Simulation summary

compound  space group  functional  result
Y$_{8}$Pt$_{3}$PTe$_{4}$  R$\bar{3}$m, rhombohedral  r2SCAN+rVV10  interband part of Im ε(ω) at a photon energy of 3 eV 10; interband part of Im ε(ω) at a photon energy of 5 eV 8.8
Re$_{3}$N  P$\bar{6}$m2, hexagonal  r2SCAN  interband part of Im ε(ω) at a photon energy of 3 eV 20; interband part of Im ε(ω) at a photon energy of 5 eV 22
InBi$_{4}$  C2/m, monoclinic  r2SCAN+rVV10  interband part of Im ε(ω) at a photon energy of 3 eV 7.3; interband part of Im ε(ω) at a photon energy of 5 eV 3.9
YPd$_{5}$Sn  P4/mmm, tetragonal  r2SCAN  interband part of Im ε(ω) at a photon energy of 3 eV 13; interband part of Im ε(ω) at a photon energy of 5 eV 7.3
La$_{3}$MgO  Imm2, orthorhombic  r2SCAN+rVV10  interband part of Im ε(ω) at a photon energy of 3 eV 6.1; interband part of Im ε(ω) at a photon energy of 5 eV 3.4
Sr$_{8}$Pd$_{3}$Pt$_{2}$  Cmmm, orthorhombic  r2SCAN  interband part of Im ε(ω) at a photon energy of 0.5 eV 44; interband part of Im ε(ω) at a photon energy of 0.75 eV 36; interband part of Im ε(ω) at a photon energy of 1 eV 30; interband part of Im ε(ω) at a photon energy of 1.25 eV 28; interband part of Im ε(ω) at a photon energy of 1.5 eV 23; interband part of Im ε(ω) at a photon energy of 2 eV 12
La$_{2}$TiIr$_{4}$Ge$_{3}$  P$\bar{4}$m2, tetragonal  r2SCAN  interband part of Im ε(ω) at a photon energy of 3 eV 17; interband part of Im ε(ω) at a photon energy of 5 eV 10
MgZrSn  P4/nmm, tetragonal  r2SCAN  interband part of Im ε(ω) at a photon energy of 3 eV 12; interband part of Im ε(ω) at a photon energy of 5 eV 11
YCoAl$_{4}$  Cmcm, orthorhombic  r2SCAN  interband part of Im ε(ω) at a photon energy of 3 eV 18; interband part of Im ε(ω) at a photon energy of 5 eV 8.9
L12 DyAl$_{3}$  -  r2SCAN  interband part of Im ε(ω) at a photon energy of 3 eV 21; interband part of Im ε(ω) at a photon energy of 5 eV 8.6
NbWZn4  F-43m  r2SCAN  interband part of Im ε(ω) at a photon energy of 0.5 eV 55; interband part of Im ε(ω) at a photon energy of 0.75 eV 27; interband part of Im ε(ω) at a photon energy of 1 eV 24; interband part of Im ε(ω) at a photon energy of 1.25 eV 31; interband part of Im ε(ω) at a photon energy of 1.5 eV 25; interband part of Im ε(ω) at a photon energy of 2 eV 19
Hf2RhGe2  C2/m  r2SCAN  interband part of Im ε(ω) at a photon energy of 3 eV 13; interband part of Im ε(ω) at a photon energy of 5 eV 10
SrAlSi$_{2}$  P$\bar{3}$m1, trigonal  r2SCAN  interband part of Im ε(ω) at a photon energy of 0.5 eV 2.7; interband part of Im ε(ω) at a photon energy of 0.75 eV 3.2; interband part of Im ε(ω) at a photon energy of 1 eV 6.0; interband part of Im ε(ω) at a photon energy of 1.25 eV 7.8; interband part of Im ε(ω) at a photon energy of 1.5 eV 7.8; interband part of Im ε(ω) at a photon energy of 2 eV 10
MgAg2Zn2  P4/mbm  r2SCAN  interband part of Im ε(ω) at a photon energy of 3 eV 9.1; interband part of Im ε(ω) at a photon energy of 5 eV 1.9
YNiGa2  Cmmm  r2SCAN  interband part of Im ε(ω) at a photon energy of 0.5 eV 28; interband part of Im ε(ω) at a photon energy of 0.75 eV 31; interband part of Im ε(ω) at a photon energy of 1 eV 24; interband part of Im ε(ω) at a photon energy of 1.25 eV 23; interband part of Im ε(ω) at a photon energy of 1.5 eV 19; interband part of Im ε(ω) at a photon energy of 2 eV 12
GeI$_{3}$Br$_{4}$  Amm2, orthorhombic  r2SCAN+rVV10  interband part of Im ε(ω) at a photon energy of 0.5 eV 0.00; interband part of Im ε(ω) at a photon energy of 0.75 eV 0.00; interband part of Im ε(ω) at a photon energy of 1 eV 0.00; interband part of Im ε(ω) at a photon energy of 1.25 eV 0.06; interband part of Im ε(ω) at a photon energy of 1.5 eV 0.10; interband part of Im ε(ω) at a photon energy of 2 eV 0.30